First-principles data

Calculations on interstitial H in amorphous In-Zn oxide (In:Zn = 1:3) (charge +1, as a hydroxyl whose O is bonded to Zn at 2.16 Å, In at 2.25 Å, Zn at 2.26 Å, with the next O 2.1 Å from H) with DFT-r2SCAN (remark: a learned potential made the glass; this method's wavenumbers just missed their lab check) yield a harmonic O-H stretching frequency of 3582 cm-1, a d_O-H of 0.974 Å and a H Bader charge of 0.57 e.
With DFT-r2SCAN, we obtain for H interstitial in an amorphous In-Zn mixed oxide (In:Zn = 1:1 by moles of metal) (q = +1, O–H group with O–Zn = 2.04 Å, O–In = 2.21, 2.25 Å, H···O = 1.6 Å to the next O) (remark: a learned potential made the glass; this method's wavenumbers just missed their lab check) a harmonic O-H stretching frequency of 2885 cm-1, a d_O-H of 1.008 Å and a H Bader charge of 0.61 e.
Calculations on amorphous indium gallium zinc oxide (In:Ga:Zn = 3:2:1 in atomic ratio) with interstitial hydrogen (charge +1, hydroxyl O bonded to In at 2.09 and 2.19 Å, next O at 1.79 Å from H) with DFT-r2SCAN (remark: a learned potential made the glass; this method's wavenumbers just missed their lab check) yield a harmonic O-H stretching frequency of 3341 cm-1, a d_O-H of 0.985 Å and a H Bader charge of 0.61 e.
With DFT-r2SCAN, we obtain for amorphous indium gallium zinc oxide (In:Ga:Zn = 2:1:1 in atomic ratio) with interstitial hydrogen (q = -1, O–H group with O–Zn = 2.09 Å, O–In = 2.22, 2.27 Å, H···O = 1.62 Å to the next O) (remark: a learned potential made the glass; this method's wavenumbers just missed their lab check) a harmonic O-H stretching frequency of 3149 cm-1, a d_O-H of 0.991 Å and a H Bader charge of 0.60 e.
With DFT-r2SCAN, we obtain for H interstitial in an amorphous Ga-Zn mixed oxide (Ga:Zn = 5:1 by moles of metal) (H in a hydroxyl, charge state q = -1, hydroxyl O attached to Ga at 1.99 Å and to Zn at 2.09 Å, next O 1.92 Å from this H) (remark: a learned potential made the glass; this method's wavenumbers just missed their lab check) a harmonic O-H stretching frequency of 3549 cm-1, a d_O-H of 0.974 Å and a H Bader charge of 0.59 e.
Calculations on interstitial H in amorphous InGaZnO4 of low density (5.24 g/cm³) (charge +1, as a hydroxyl whose O is bonded to In at 2.14 Å, In at 2.38 Å, In at 2.44 Å, with the next O 1.66 Å from H) with DFT-r2SCAN (remark: a learned potential made the glass; this method's wavenumbers just missed their lab check) yield a harmonic O-H stretching frequency of 2981 cm-1, a d_O-H of 1.002 Å and a H Bader charge of 0.61 e.
With DFT-r2SCAN, we obtain for interstitial H in amorphous In-Ga-Zn oxide (In:Ga:Zn = 1:3:6) (charge -1, as a hydroxyl whose O is bonded to Ga at 1.87 Å, Zn at 2.08 Å, with the next O 1.78 Å from H) (remark: a learned potential made the glass; this method's wavenumbers just missed their lab check) a harmonic O-H stretching frequency of 3223 cm-1, a d_O-H of 0.990 Å and a H Bader charge of 0.62 e.
With DFT-r2SCAN, we obtain for amorphous indium gallium zinc oxide (In:Ga:Zn = 4:1:1 in atomic ratio) with interstitial hydrogen (charge +1, hydroxyl O bonded to In at 2.13 and 2.21 Å, next O at 1.77 Å from H) (remark: a learned potential made the glass; this method's wavenumbers just missed their lab check) a harmonic O-H stretching frequency of 3264 cm-1, a d_O-H of 0.987 Å and a H Bader charge of 0.61 e.
Calculations on interstitial H in amorphous In-Ga-Zn oxide (In:Ga:Zn = 5:1:6) (charge -1, as a hydroxyl whose O is bonded to In at 2.24 Å, In at 2.25 Å, In at 2.43 Å, with the next O 2.51 Å from H) with DFT-r2SCAN (remark: a learned potential made the glass; this method's wavenumbers just missed their lab check) yield a harmonic O-H stretching frequency of 3641 cm-1, a d_O-H of 0.969 Å and a H Bader charge of 0.55 e.
With DFT-r2SCAN, we obtain for amorphous indium gallium zinc oxide (In:Ga:Zn = 1:3:2 in atomic ratio) with interstitial hydrogen (H in a hydroxyl, charge state q = -1, hydroxyl O attached to Ga at 1.96 Å and to Zn at 2.21 Å, next O 2.44 Å from this H) (remark: a learned potential made the glass; this method's wavenumbers just missed their lab check) a harmonic O-H stretching frequency of 3723 cm-1, a d_O-H of 0.966 Å and a H Bader charge of 0.56 e.
Calculations on H interstitial in an amorphous Ga-Zn mixed oxide (Ga:Zn = 2:1 by moles of metal) (charge -1, hydroxyl O bonded to Ga at 1.91 and 1.96 Å, next O at 1.82 Å from H) with DFT-r2SCAN (remark: a learned potential made the glass; this method's wavenumbers just missed their lab check) yield a harmonic O-H stretching frequency of 3448 cm-1, a d_O-H of 0.978 Å and a H Bader charge of 0.62 e.
With DFT-r2SCAN, we obtain for H interstitial in an amorphous In-Zn mixed oxide (In:Zn = 1:2 by moles of metal) (q = -1, hydroxyl site: O coordinated by Zn (1.98 Å), Zn (2.12 Å), In (2.57 Å), next O 2.33 Å away from H) (remark: a learned potential made the glass; this method's wavenumbers just missed their lab check) a harmonic O-H stretching frequency of 3619 cm-1, a d_O-H of 0.973 Å and a H Bader charge of 0.57 e.
Calculations on amorphous indium gallium zinc oxide (In:Ga:Zn = 4:2:3 in atomic ratio) with interstitial hydrogen (charge -1, hydroxyl O bonded to In at 2.08 and 2.10 Å, next O at 1.58 Å from H) with DFT-r2SCAN (remark: a learned potential made the glass; this method's wavenumbers just missed their lab check) yield a harmonic O-H stretching frequency of 2757 cm-1, a d_O-H of 1.013 Å and a H Bader charge of 0.64 e.
Calculations on H interstitial in an amorphous In-Ga mixed oxide (In:Ga = 3:1 by moles of metal) (charge -1, hydroxyl O bonded to In at 2.10 and 2.21 Å, next O at 1.77 Å from H) with DFT-r2SCAN (remark: a learned potential made the glass; this method's wavenumbers just missed their lab check) yield a harmonic O-H stretching frequency of 3341 cm-1, a d_O-H of 0.983 Å and a H Bader charge of 0.61 e.
Calculations on H interstitial in an amorphous Ga-Zn mixed oxide (Ga:Zn = 1:2 by moles of metal) (q = -1, O–H group with O–Zn = 1.94, 2.05, 2.25 Å and H···O = 2.35 Å to the next O) with DFT-r2SCAN (remark: a learned potential made the glass; this method's wavenumbers just missed their lab check) yield a harmonic O-H stretching frequency of 3676 cm-1, a d_O-H of 0.969 Å and a H Bader charge of 0.56 e.
Calculations on amorphous indium gallium zinc oxide (In:Ga:Zn = 3:1:2 in atomic ratio) with interstitial hydrogen (charge +1, hydroxyl O bonded to In at 2.13 and 2.16 Å, next O at 2.07 Å from H) with DFT-r2SCAN (remark: a learned potential made the glass; this method's wavenumbers just missed their lab check) yield a harmonic O-H stretching frequency of 3591 cm-1, a d_O-H of 0.973 Å and a H Bader charge of 0.60 e.